Computed values

r²SCAN gives Y₂NaAgS₄ [Pm, monoclinic] a mean nearest-neighbour (NN) distance of silver for a coordination number of 5 of 2.823 Å and a mean nearest-neighbour (NN) distance of sodium for a coordination number of 5 of 2.936 Å.